Computed values

* otherwise H-covered Si(001)-2×1, reaction SiHCl3(g) → SiHCl2* + Cl* (dissociative adsorption; SiHCl2 goes to the As atom and Cl to the Si atom) at the two atoms of one dimer (bare Si and bare As), 2.36 nm² cell: HSE06-D3(BJ)//r2SCAN+rVV10 with a ωB97M-V cluster correction (remark: r2SCAN+rVV10 missed its lab check on barriers) E_a (relative to the adsorbed state) 1.03 eV, apparent barrier referenced to separated reactants 0.56 eV, overall energy barrier (largest rise from any state to a later one) 1.03 eV
* the gas-phase dissociative electron attachment e⁻ + MoO2Et → MoO2⁻ + C2H5: CCSD(T)//ωB97X-D3(BJ) (remark: not checked against measurements; some of this molecule's thresholds have a large triples correction) 0 K thermochemical threshold energy 1.09 eV
* gaseous Ru(CO)2⁺, doublet, cation of: dicarbonylruthenium: PBE0-D3(BJ)//ωB97X-D3(BJ) ΔE_el(doublet → quartet) 0.34 eV
* amorphous In-Ga-Zn oxide (In:Ga:Zn = 1:3:6), O atom (neighbours Ga at 1.90 Å (which has 3 O), Zn at 1.97 Å (4 O), Zn at 2.09 Å (5 O), Zn at 2.20 Å (4 O); 2.43 Å from the defect) at an O vacancy holding one H (charge 0; as H on metal; the missing O was bonded to 1 Ga and 2 Zn; nearest metals Ga at 1.7 Å, Zn at 1.8 Å, Zn at 2.2 Å, Zn at 2.6 Å and Ga at 3.2 Å): LAK on r2SCAN geometries (remark: not checked against measurements; a learned potential made the glass; this form is never the stable one in HSE06) isotropic ¹⁷O hyperfine constant a_iso -7.8 MHz, smallest-magnitude principal value of the ¹⁷O hyperfine tensor -0.8 MHz, intermediate-magnitude ¹⁷O A-tensor principal component -1.6 MHz, largest-magnitude ¹⁷O A-tensor principal component -20.9 MHz
* amorphous HfO2 surface with 6.7 OH groups per nm² following the reaction MoOCl4 → MoOCl3* + Cl*, reaction MoOCl3* + H2 → MoHOCl2* + HCl, 1.19 nm² cell: ωB97M-V//r2SCAN+rVV10 (remark: not checked against measurements; a lower path may exist; one patch of a glass that a learned potential made; the precursor's own reaction is doubtful; the reference surface relaxed to a lower form) activation energy E_a referenced to the adsorbed state 1.40 eV, transition-state energy referenced to the reactants at infinite separation 1.37 eV
* ZrO2 (polar orthorhombic Pca2₁) doped with In on 6.25% of the cation sublattice and charge-balanced by vacancies on 1.56% of O sites, (111) film at 0% biaxial strain, one quasi-random Zr30In2O63 cell: DFT (PBEsol) (remark: not checked against measurements) calculated band gap E_g (counting any defect levels) 3.42 eV
* amorphous SiO2 (densified), reaction Si-O + HF → Si-F + H-O of one molecule with one Si-O bond, at one 1.64 Å bond picked for a low product, with the attacked Si bonded to 4 O, and the leaving O to 2 Si at an angle of 123° to the bond: rev-vdW-DF2 on r2SCAN+rVV10 geometries (remark: not checked against measurements; the glass is a bond-switching model) energy of the molecular precursor state relative to the gas-phase molecule plus the empty glass 0.19 eV
* dimerized Ge(100)-(2×1) slab with one Ge–OH and one Ge–H bond per dimer (all Ge–OH on the same side of the row), band of the O-H stretch of OH bonded to Ge (the lower in wavenumber of 2 such; one mode per cell) at the reacting site after the step O-H* + HfCl4 → O-HfCl3* + HCl, 1.3 nm² cell: rev-vdW-DF2 (remark: the product may have lower forms) wave number (harmonic) 3514 1/cm
* freestanding ZrO2 membrane with (111) faces and 2 cation layers, derived from the monoclinic P21/c polymorph, in-plane lattice relaxed, with areas as cut, bare: one-shot HSE06 on r2SCAN+rVV10 orbitals and geometries (remark: not checked against measurements; the film left that phase as it relaxed, and what it became depends on the search; the k-mesh can miss a band edge) ionization energy averaged over both surfaces 8.50 eV, E_vac − E_CBM averaged over both faces 2.70 eV, calculated band gap E_g (counting any surface states) 5.80 eV
* 0.50 ML O/W(110) in the (2×1) phase (3-fold hollow sites), aniline adsorbed, 1.13 nm² cell, gas at 10 Pa: transition-state theory on r2SCAN+rVV10 (remark: not checked against measurements) log10(θ) at adsorption-desorption equilibrium for the intact molecule, 250 °C, reactions ignored -1.8
* gas-phase reaction YCp2(OSiMe3) → YCp2 + OSiMe3: ωB97M-V//PBE0-D3(BJ) (remark: not checked against measurements) enthalpy of bond dissociation at 298 K 563.2 kJ mol⁻¹, reaction free energy at 298 K and 1 bar 510 kJ mol⁻¹, reaction free energy at 500 K and 1 bar 470 kJ mol⁻¹, reaction free energy at 700 K and 1 bar 430 kJ mol⁻¹
* amorphous TiO2 network, reaction Ti-O + H2O → Ti-OH + H-O of one molecule with one Ti-O bond, at one 1.82 Å bond picked for a low product, with the attacked Ti bonded to 5 O, and the leaving O to 2 Ti at an angle of 146° to the bond, in the product: r2SCAN+rVV10 (remark: a learned potential made the glass; other bonds change too; the attacked bond doesn't fully break) Ti···O separation of the attacked centre and the leaving atom 2.06 Å, d(Ti–O) between the attacked atom and the O from the molecule 2.02 Å, internuclear distance r from the transferred H to the O of the attacking molecule 3.31 Å, distance between the leaving O and the transferred H 0.99 Å
* GaN (wurtzite), Be content 12.5% and Si content 12.5% of cation sites, stress-free, one quasi-random Ga36Be6Si6N48 cell, single domain: r2SCAN+rVV10 (remark: not checked against measurements) e33 0.54 C m⁻², e31 -0.37 C m⁻², e15 -0.25 C m⁻², clamped-film piezoelectric coefficient e31,f -0.50 C m⁻²
* ML SnSe (structure type: SnS), at +2% strain along the armchair axis with the other axis held, in a form with the polar displacement turned along the zigzag axis, on the polar form's lattice: r2SCAN meta-GGA (remark: not checked against measurements) E_tot w.r.t. the polar form 199.25 meV per 4-atom cell
* amorphous form of InGaZnO4, O atom (bonded to 3 In and 1 Ga at 1.90 to 2.56 Å), defect-free, quenched sample 5: r2SCAN meta-GGA (remark: such values missed their lab check; a learned potential made the glass) C_Q(¹⁷O) -2.15 MHz, electric-field-gradient (EFG) asymmetry η 0.71
* Al(Me-amd) adsorbed on Al-terminated RuAl(100), Me-amd: N,N'-dimethylacetamidinate: RPBE//rev-vdW-DF2 (remark: the same calculation in rev-vdW-DF2 missed its lab check) formation energy referenced to solid Al and gas-phase CH4, NH3 and H2 5.15 eV
* gaseous Bi(OH), name: hydroxobismuth: binary-encounter-Bethe (BEB) theory on Hartree-Fock orbitals with an ωB97M-V threshold (remark: not checked against measurements) total cross section for ionization by electron impact at 8 eV 0.0269 Å², total cross section for ionization by electron impact at 10 eV 0.629 Å², total cross section for ionization by electron impact at 12 eV 1.26 Å², total cross section for ionization by electron impact at 15 eV 2.25 Å², total cross section for ionization by electron impact at 20 eV 3.67 Å², total cross section for ionization by electron impact at 30 eV 5.42 Å²
* the gas-phase addition VOCl3 + N2H4 → V(NH2NH)(OH)Cl3: PW6B95-D3(BJ)//ωB97X-D3(BJ) (remark: not checked against measurements) ΔH‡(298 K) relative to separated reactants on the singlet surface 80.6 kJ mol⁻¹
* Si(100)-(2×1), with one H on each dimer atom, surface Si atom (bonded to H and 2 Si, and to C of the adsorbate; 0.1 Å above the adsorbate-free surface's top heavy atom) beside reacted CF3COOH (inserted into a surface Si-Si bond), coverage 0.85 per nm²: HSE06 ΔSCF on r2SCAN+rVV10 geometries (remark: other products may be lower) silicon 2p3/2 ionisation energy referred to the adsorbate-free surface's vacuum level after calibration against a single measured line 104.55 eV, XPS chemical shift of Si 2p3/2 from the substrate component 0.64 eV
* reaction AlH2(Me-amd)* → AlH(Me-amd)* + H* on Ru(0001), Me-amd: N,N'-dimethylacetamidinate: rev-vdW-DF2 (remark: this method puts whole depositions too far uphill) ΔE of reaction with adsorbates at infinite separation -0.11 eV
* gaseous GeBrI3, name: bromotriiodogermane: r2SCAN-D4//ωB97X-D3(BJ) (remark: this method's mean absolute error is over its lab check's limit) vertical ionization potential 9.01 eV
* gas-phase electron-impact dissociative ionization e + MoO2ClI → MoOClI⁺ + O + 2e: B2GP-PLYP-D3(BJ)//ωB97X-D3(BJ) (remark: not checked against measurements) 0 K thermochemical threshold energy 15.03 eV
* bis(1-dimethylamino-2-propoxo)copper adsorbed on bare Cu(111), coverage 0.67 per nm², intact: vdW-DF2 (remark: partly dissociated, with a bond stretched by over 18%) minimum Cu–Cu bond length, adsorbate to surface 2.63 Å
* R-stacked 2L-WSe2 halfway along the sliding coordinate connecting the AbA BcB and AbA CaC states, at -4% biaxial strain, sites lettered from the bottom, anions in capitals: optB86b-vdW (remark: not checked against measurements; sensitive to the choice of valence shells) energy relative to AbA BcB stacking 13.04 meV per unit cell, vdW gap d_vdW (atomic plane to atomic plane) 3.366 Å